Simulation summary

formula	case	functional	remark	quadrupolar coupling C_Q(²H) [MHz]	asymmetry parameter η of the electric field gradient tensor
amorphous InGaZnO4 (cooled at 3 K/ps)	H atom (of a hydroxyl; nearest O at 0.976 and 1.93 Å; its O has In at 2.22 Å (which has 6 O), In at 2.25 Å (6 O), Zn at 2.32 Å (5 O)) at interstitial H (charge +1; as a hydroxyl; nearest metals Zn at 2.3 Å, In at 2.7 Å, In at 2.7 Å, In at 2.8 Å and Zn at 3.0 Å)	r2SCAN	such values missed their lab check, which had only other elements; a learned potential made the glass	0.267	0.01